Simulation summary

compound; system; method; remark; transition-state energy relative to that on the clean surface, both referenced to the gas phase [eV]
H transfer to the surface, Mo((CH3)3CN)2(N(CH3)2)2* → Mo((CH3)3CN)2(CH3NCH2)(N(CH3)2)* + H*, on the (321) surface of molybdenum carrying 5.4 preadsorbed CO per nm²; A = 1.67 nm²; optB88-vdW//rev-vdW-DF2; "the same calculation in rev-vdW-DF2 missed its lab check on clean surfaces' barriers; the barrier may be far too high, as the path may not begin at the reactant's lowest pose; the clean surface's value is doubtful"; 1.57
the reaction chd* → cyclo[CH2CHCHCHCHCH]* + H* on Ru(0001) precovered with 1.9 (MeCp) per nm²; 1.59 nm² cell, chd: 1,3-cyclohexadiene; rev-vdW-DF2; "this method missed its lab check on clean surfaces' barriers; the clean surface's cell may differ in width"; 0.58
the reaction Rh(acac)3* → Rh(acac)2* + acac* on Rh(211) precovered with 11.2 B per nm²; 1.78 nm² cell, acac: acetylacetonate; optB88-vdW//rev-vdW-DF2; "the same calculation in rev-vdW-DF2 missed its lab check on clean surfaces' barriers; DFT didn't follow the whole path; the clean surface's value is doubtful"; 0.39
reaction Si3H8* → SiH3SiH2SiH2* + H* on Ni-terminated δ-Ni2Si(100) (axes b < a < c) precovered with 13.4 Si per nm²; A = 1.05 nm²; optB88-vdW//rev-vdW-DF2; "the same calculation in rev-vdW-DF2 missed its lab check on clean surfaces' barriers; the surface itself rearranges; it binds differently on the clean surface"; 3.17
N2H4* → 2 NH2* on Cp-precovered Ir(211) (1.6 Cp/nm²); A = 1.82 nm²; RPBE//rev-vdW-DF2; the clean surface's cell may differ in width; 0.47
elementary step *SiH3CH3 → *SiH2CH3 + *H on Si-terminated C54-TiSi2(111) in the presence of 10.3 preadsorbed CH3 per nm²; A = 1.36 nm²; RPBE//rev-vdW-DF2; "the layer has a lower arrangement that the search missed; the barrier may be too high, as the path starts above the reactants' lowest state; the surface itself rearranges; counts from the reactant's rearranged layer; may include a further rebuilding of the surface; it binds differently on the clean surface; the clean surface's value is doubtful"; 3.10